Calculated properties

According to HSE06-D3(BJ)//r²SCAN+rVV10, the etch step (*NH)2(*O)SiF + CH3F(g) → (*NH)2SiF2 + *OCH3 (CH3F breaking the Si-O back bond; NH in place of two of the site's O neighbours) on α-cristobalite SiO2(101) with 4.9 single silanols per nm² (1.63 nm² cell) (remark: not checked against measurements) has a reaction energy (from the separated reactants to the product) of 0.59 eV.
At the rev-vdW-DF2 level, adsorbed SiH3CH3 on Si-terminated Mo3Si(110) carrying 7.4 pre-adsorbed Br per nm² (1.35 nm² cell) (remark: this method missed its lab check on clean surfaces; it binds differently on the clean surface) shows a change in adsorption energy from the clean surface (positive if weaker) of 1.20 eV.
At the r2SCAN meta-GGA level, an O atom (neighbours Ga at 1.85 Å (which has 4 O), Ga at 1.91 Å (4 O), Ga at 1.96 Å (4 O); 2.23 Å from the defect) at an O vacancy (charge +2; the missing O was bonded to 3 Ga; nearest metals Ga at 1.8 Å, Ga at 2.3 Å, Ga at 2.4 Å, Ga at 2.5 Å and In at 3.5 Å) in amorphous InGaO_x (In/Ga = 1/5) (remark: not checked against measurements; a learned potential made the glass; without the cell's charged background, about 0.2 eV higher per unit of positive charge; with the core hole its sign may differ) shows an initial-state O 1s binding-energy shift (relative to its element's mean in the defect-free film) of 1.14 eV and an initial-state O 1s binding-energy shift (relative to the same atom without the defect) of 1.21 eV.
According to r2SCAN meta-GGA, an H atom (neighbours Ga at 1.63 Å (which has 3 O), Zn at 1.92 Å (3 O); nearest O at 2.82 and 2.86 Å) at an O vacancy holding one H (charge +1; as H on metal; the missing O was bonded to 2 Ga and 1 Zn; nearest metals Ga at 1.8 Å, Zn at 2.2 Å, Ga at 2.9 Å, Zn at 3.1 Å and Zn at 3.2 Å) in amorphous In-Ga-Zn oxide (In:Ga:Zn = 1:1:2) (remark: such values missed their lab check, which had only other elements; a learned potential made the glass; includes a lasting rearrangement of the glass) has a quadrupole coupling C_Q of ²H of 0.072 MHz and a field-gradient asymmetry η of 0.12.
At the binary-encounter-Bethe (BEB) theory on G0W0 levels//ωB97X-D3(BJ) level, gaseous ZnEt(NH2) (name: amido(ethyl)zinc) (remark: this method missed its lab check) shows a peak total electron-impact ionization cross section of 11.9 Å².
According to PBEsol ΔSCF on r²SCAN+rVV10 geometries, an N atom (bonded to 2 C and Hf, and to Hf of the surface; N-C 1.47 to 1.48 Å, N-Hf 2.52 Å, N-surface Hf 2.18 Å) of intact adsorbed HfCp(NMe2)3 on bare monoclinic HfO2(001) (coverage 0.95 per nm²) (remark: not checked against measurements; the surface is metastable, as it has a lower form; partly dissociated, with a bond stretched by over 18%; a bond of the surface opens) has a core-level N 1s binding-energy shift (relative to N bonded to 2 C and Hf in gaseous HfCp(NMe2)3, a mean over 3 such atoms) of 0.65 eV.
At the DFT (PBEsol) level, hydrogen grain-boundary diffusion along the CSL Σ5 (310)[001] symmetric tilt boundary in face-centred cubic copper (remark: the same calculation in r2SCAN missed its lab check) shows a migration barrier of the interstitial H (along [001]) of 0.22 eV and a migration barrier of the interstitial H (along [1-30]) of 0.21 eV.
At the PBEsol on rescaled r²SCAN geometries level, interstitial O paired with Cu substituting for Ru in hexagonal Ru (ruthenium metal) (P63/mmc) (96-site supercell) (remark: not checked against measurements; the interaction reaches far, so further shells and periodic images may matter) shows a binding energy (of the most stable configuration found, positive if they attract) of 0.537 eV.
At the RPBE//rev-vdW-DF2 level, the reaction Zr(cyclo[C(CH3)CHCCHCH])* → Zr* + cyclo[C(CH3)CHCCHCH]* on Al-terminated D023-ZrAl3(110) shows an activation barrier from the adsorbed reactant of 2.35 eV.
At the r2SCAN meta-GGA level, hexagonal MoSi2 (moly disilicide) (P6222) (C40 structure, in shear on (0001) along [-12-10], other stresses relaxed) (remark: this method missed its lab check; treated as a metal, though r2SCAN gives it a small gap) shows an ideal shear strength (first peak of the true stress) of 26.8 GPa and a ratio of the ideal strength to the shear modulus of 0.171.
At the LAK on r²SCAN geometries level, an O atom (bonded to 1 In and 3 Ga at 1.94 to 2.29 Å) in amorphous In-Ga oxide (In:Ga = 1:2) (defect-free, quenched sample 3) (remark: such values missed their lab check; a learned potential made the glass) shows a quadrupole coupling C_Q of ¹⁷O of 3.01 MHz.
According to r²SCAN on r²SCAN+rVV10 geometries, a surface Si atom (bonded to 3 N, and to O of the adsorbate; 0.3 Å below the adsorbate-free surface's top heavy atom) beside intact adsorbed Ti(OiPr)4 on clean β-Si3N4(0001) surface (coverage 0.67 per nm²) (remark: the surface is metastable, as it has a lower form) has a Bader charge of Si (ground state) of 3.09 e and a Bader charge of Si (with the core hole, counting its charge) of 3.08 e.
At the transition-state theory on RPBE//r²SCAN+rVV10 level, the etch step (*Ge)GeH3 + *Ge-H → *Ge + *Ge + GeH4(g) (GeH4 leaving, with a neighbour's H; once the site has reacted with 2 H2) on (100)-oriented Si0.5Ge0.5 with a 2×1 surface whose dimer atoms each carry one H (1.22 nm² cell) (remark: r2SCAN+rVV10 missed its lab check on barriers; one random arrangement of the alloy) shows a log10 of the rate constant of crossing the barrier in s⁻¹ (25 °C) of -8.6, a log10 of the rate constant of crossing the barrier in s⁻¹ (250 °C) of 1.0 and a log10 of the rate constant of crossing the barrier in s⁻¹ (600 °C) of 6.1.
According to DD-PBE0 on HSE06 geometries, an interstitial Ni atom in α-aluminium oxide (R-3c) (charge +3, spin 1/2, about Ci symmetry, nucleus: O with 4 Al at 1.84 to 1.99 Å, 4.63 Å from the atom with the most spin, mean of 2 alike) has an isotropic ¹⁷O hyperfine coupling a of -1.48 MHz, an axial ¹⁷O hyperfine coupling b (A∥ = a + 2b) of -0.63 MHz, a quadrupole coupling eQVzz/h of ¹⁷O of 2.38 MHz and a net spin on the atom (in its Voronoi cell) of 0.003 electrons.
At the PBEsol + Landauer transport level, the carbon-containing Σ = 3 (111)[1-10] symmetrical tilt (coherent twin) boundary in face-centred cubic Rh (interstitial, 5.33 solute atoms per nm²) (remark: the same calculation in r2SCAN missed its lab check on pure metals' clean boundaries; the solute hardly binds there; the solute's site lies off the boundary plane; may not be converged) shows a specific resistance added to the clean boundary's of 0.154 fΩ m², a specific resistance of 0.232 fΩ m², a mean electron reflection probability of 33.8 % and a Landauer conductance per area of 1.456 ×10¹⁵ S/m².
According to binary-encounter-Bethe (BEB) theory on G0W0 levels//ωB97X-D3(BJ), gaseous SbOF2 (name: difluorooxoantimony) (remark: this method missed its lab check) has a peak total electron-impact ionization cross section of 7.39 Å².